{"formula": "a-Al₂O₃ with a surface OH coverage of 7.2 per nm²", "case": "reaction O-H* + SiPh(OMe)3 → O-SiPh(OMe)2* + MeOH (SiPh(OMe)3 = trimethoxy(phenyl)silane), supercell area 2.22 nm², p_gas = 10 Pa", "xc": "transition-state theory on ωB97M-V//r²SCAN+rVV10", "remark": "not checked against measurements; one patch of a glass that a learned potential made; the slab has a lower form; with estimated vibrations", "Arrhenius activation energy of desorption of the gaseous product (250 °C) [eV]": 0.65, "log10 of the rate constant of desorption of the gaseous product in s⁻¹ (250 °C)": 10.3}
{"formula": "amorphous Si₃N₄, surface groups: 4.3 NH₂/nm² + 4.3 NH/nm²", "case": "reaction N-H* + AlMe2(OiPr) → N-AlMe2* + iPrOH (AlMe2(OiPr) = isopropoxodimethylaluminium), supercell area 1.16 nm², p_gas = 10 Pa", "xc": "transition-state theory on HSE06-D3(BJ)//r²SCAN+rVV10", "remark": "not checked against measurements; its edge-sharing tetrahedra may be unusually reactive; one patch of a glass that a learned potential made; the slab has a lower form", "Arrhenius activation energy of desorption of the gaseous product (250 °C) [eV]": 0.81, "log10 of the rate constant of desorption of the gaseous product in s⁻¹ (250 °C)": 9.6}
{"formula": "amorphous TiO2 with 4.1 OH per nm²", "case": "reaction O-H* + RuCpEt(CO)2 → O-Ru(C5H5)(CO)2* + C2H6 (RuCpEt(CO)2 = dicarbonyl(cyclopentadienyl)(ethyl)ruthenium), 1.46 nm² cell, gas at 10 Pa", "xc": "transition-state theory on rev-vdW-DF2//r²SCAN+rVV10", "remark": "not checked against measurements; one patch of a glass that a learned potential made", "Arrhenius activation energy of desorption of the gaseous product (250 °C) [eV]": 0.16, "log10 of the rate constant of desorption of the gaseous product in s⁻¹ (250 °C)": 12.8}
{"formula": "a-SiO₂ with a surface OH coverage of 4.1 per nm²", "case": "reaction O-H* + AlMe2(OiPr) → O-AlMe2* + iPrOH (AlMe2(OiPr) = isopropoxodimethylaluminium) at a full inhibitor layer of (dimethylamino)trimethylsilane (bound by SiMe3(NMe2) + H* → SiC3H9* + C2H7N; 2.8 per nm²), less one molecule per cell,, supercell area 1.45 nm², p_gas = 10 Pa", "xc": "transition-state theory on ωB97M-V//r²SCAN+rVV10", "remark": "not checked against measurements; one patch of a glass that a learned potential made; the slab has a lower form; with estimated vibrations", "Arrhenius activation energy of desorption of the gaseous product (250 °C) [eV]": 0.61, "log10 of the rate constant of desorption of the gaseous product in s⁻¹ (250 °C)": 11.1}
{"formula": "a-Ta₂O₅ with a surface OH coverage of 4.7 per nm²", "case": "reaction [C2H3O2]H* + HfCl4 → [C2H3O2]HfCl3* + HCl at a full inhibitor layer of acetic acid (bound by AcOH + OH* → C2H3O2* + H2O; 3.9 per nm²), supercell area 1.27 nm², p_gas = 10 Pa", "xc": "transition-state theory on ωB97M-V//r²SCAN+rVV10", "remark": "not checked against measurements; one patch of a glass that a learned potential made; the slab has a lower form; with estimated vibrations", "Arrhenius activation energy of desorption of the gaseous product (250 °C) [eV]": 0.23, "log10 of the rate constant of desorption of the gaseous product in s⁻¹ (250 °C)": 12.8}
{"formula": "a-InGaZnO₄ with a surface OH coverage of 6.9 per nm²", "case": "reaction [C4H9S]* + MoO2Cl2 → Cl* + [C4H9S]MoO2Cl at a full inhibitor layer of butanethiol (bound by BuSH + OH* → C4H9S* + H2O; 5.2 per nm²), supercell area 1.16 nm², p_gas = 10 Pa", "xc": "transition-state theory on HSE06-D3(BJ)//r²SCAN+rVV10", "remark": "not checked against measurements; one patch of a glass that a learned potential made; the slab has a lower form; with estimated vibrations", "Arrhenius activation energy of desorption of the gaseous product (400 °C) [eV]": 0.84, "log10 of the rate constant of desorption of the gaseous product in s⁻¹ (400 °C)": 12.3}
{"formula": "TiN(111) covered by a complete O layer continuing the N sublattice, with H on one third of the O atoms", "case": "reaction Mo(CO)6 → Mo(CO)5* + CO, supercell area 0.93 nm², p_gas = 10 Pa", "xc": "transition-state theory on r²SCAN+rVV10", "remark": "not checked against measurements", "Arrhenius activation energy of desorption of the gaseous product (250 °C) [eV]": 0.24, "log10 of the prefactor of desorption of the gaseous product in s⁻¹ (250 °C)": 14.6, "log10 of the rate constant of desorption of the gaseous product in s⁻¹ (250 °C)": 12.2}
{"formula": "Cu native-oxide surrogate, Cu₂O(100) with 5.6 bridging OH per square nanometer", "case": "reaction O-H* + Hf(OtBu)4 → O-Hf(OtBu)3* + tBuOH (Hf(OtBu)4 = tetrakis(tert-butoxo)hafnium), supercell area 1.43 nm², p_gas = 10 Pa", "xc": "transition-state theory on optB88-vdW//r²SCAN+rVV10", "remark": "not checked against measurements", "Arrhenius activation energy of desorption of the gaseous product (250 °C) [eV]": 0.74, "log10 of the rate constant of desorption of the gaseous product in s⁻¹ (250 °C)": 11.7}
{"formula": "clean (111) surface of copper", "case": "reaction [C4H9S]* + Ru(tmm)(CO)3 → [C4H9S]Ru(tmm)(CO)2* + CO (Ru(tmm)(CO)3 = tricarbonyl(trimethylenemethane)ruthenium) at a full inhibitor layer of butanethiol (bound by BuSH → C4H9S* + ½ H2; 6.1 per nm²), less one molecule per cell,, supercell area 1.48 nm², p_gas = 10 Pa", "xc": "transition-state theory on optB88-vdW//r²SCAN+rVV10", "remark": "not checked against measurements; with estimated vibrations", "Arrhenius activation energy of desorption of the gaseous product (250 °C) [eV]": 0.47, "log10 of the rate constant of desorption of the gaseous product in s⁻¹ (250 °C)": 9.5}
{"formula": "a-Si₂N₂O with NH₂, OH and NH surface densities of 1.7, 3.4 and 3.4 nm⁻²", "case": "reaction O-H* + BCl3 → O-BCl2* + HCl, supercell area 1.18 nm², p_gas = 10 Pa", "xc": "transition-state theory on optB88-vdW//r²SCAN+rVV10", "remark": "not checked against measurements; its edge-sharing tetrahedra may be unusually reactive; one patch of a glass that a learned potential made; the adsorbed by-product has given its proton to another atom; the slab has a lower form", "Arrhenius activation energy of desorption of the gaseous product (250 °C) [eV]": 0.58, "log10 of the rate constant of desorption of the gaseous product in s⁻¹ (250 °C)": 10.3}
{"formula": "clean (0001) surface of cobalt", "case": "reaction C6H6N* + H2O → aniline + OH* at a full inhibitor layer of aniline (bound by aniline → C6H6N* + ½ H2; 2.0 per nm²), supercell area 1.47 nm², p_gas = 10 Pa", "xc": "transition-state theory on rev-vdW-DF2//r²SCAN+rVV10", "remark": "r2SCAN+rVV10 missed its lab check on layers' densities and losses; the reference surface isn't in its lowest form; with estimated vibrations", "Arrhenius activation energy of desorption of the gaseous product (250 °C) [eV]": 1.34, "log10 of the rate constant of desorption of the gaseous product in s⁻¹ (250 °C)": 6.1}
{"formula": "a-HfO₂ with a surface OH coverage of 6.7 per nm²", "case": "reaction O-H* + Ru(EtCp)2 → O-Ru(EtCp)* + EtCpH (Ru(EtCp)2 = bis(ethylcyclopentadienyl)ruthenium) at a full inhibitor layer of ethanol (bound by EtOH + OH* → C2H5O* + H2O; 5.9 per nm²), less one molecule per cell,, supercell area 1.19 nm², p_gas = 10 Pa", "xc": "transition-state theory on ωB97M-V//r²SCAN+rVV10", "remark": "not checked against measurements; one patch of a glass that a learned potential made; with estimated vibrations", "Arrhenius activation energy of desorption of the gaseous product (250 °C) [eV]": 0.73, "log10 of the rate constant of desorption of the gaseous product in s⁻¹ (250 °C)": 11.7}
{"formula": "hydroxyl-covered wurtzite ZnO(0001) (bridging OH coverage 5.6 nm⁻²)", "case": "reaction O-H* + Hf(NMe2)4 → O-Hf(NMe2)3* + HNMe2 (Hf(NMe2)4 = tetrakis(dimethylamido)hafnium), supercell area 1.08 nm², p_gas = 10 Pa", "xc": "transition-state theory on optB88-vdW//r²SCAN+rVV10", "remark": "not checked against measurements; the polar slab has an unscreened field", "Arrhenius activation energy of desorption of the gaseous product (250 °C) [eV]": 0.71, "log10 of the rate constant of desorption of the gaseous product in s⁻¹ (250 °C)": 11.5}
{"formula": "AlN(0001) with 75% of the surface Al atoms bearing NH₂ and 25% bearing NH₃", "case": "reaction N-H* + MoF6 → N-MoF5* + HF, supercell area 1.00 nm², p_gas = 10 Pa", "xc": "transition-state theory on optB88-vdW//r²SCAN+rVV10", "remark": "not checked against measurements; other bonds change too; the polar slab has an unscreened field", "Arrhenius activation energy of desorption of the gaseous product (250 °C) [eV]": 0.52, "log10 of the rate constant of desorption of the gaseous product in s⁻¹ (250 °C)": 10.0}
{"formula": "hydroxylated m-ZrO₂(1̄11), bridging OH coverage 4.5 nm⁻²", "case": "reaction O-H* + HfCl4 → O-HfCl3* + HCl at a full inhibitor layer of trimethoxy(propyl)silane (bound by Si(nPr)(OMe)3 + H* → SiC5H13O2* + CH4O; 2.3 per nm²), less one molecule per cell,, supercell area 1.33 nm², p_gas = 10 Pa", "xc": "transition-state theory on ωB97M-V//r²SCAN+rVV10", "remark": "not checked against measurements; with estimated vibrations", "Arrhenius activation energy of desorption of the gaseous product (250 °C) [eV]": 0.35, "log10 of the rate constant of desorption of the gaseous product in s⁻¹ (250 °C)": 11.9}
{"formula": "OH-terminated a-WO₃ (4.1 OH/nm²) as a model for tungsten native oxide", "case": "reaction [C4H12NSi]H* + Hf(NMe2)4 → [C4H12NSi]Hf(NMe2)3* + HNMe2 (Hf(NMe2)4 = tetrakis(dimethylamido)hafnium) at a full inhibitor layer of bis(dimethylamino)dimethylsilane (bound by SiMe2(NMe2)2 + 2 H* → SiC4H13N* + C2H7N; 2.0 per nm²), supercell area 1.46 nm², p_gas = 10 Pa", "xc": "transition-state theory on optB88-vdW//r²SCAN+rVV10", "remark": "not checked against measurements; one patch of a glass that a learned potential made; other bonds change too; the reference layer relaxed to a lower form; with estimated vibrations", "Arrhenius activation energy of desorption of the gaseous product (250 °C) [eV]": 0.80, "log10 of the rate constant of desorption of the gaseous product in s⁻¹ (250 °C)": 9.4}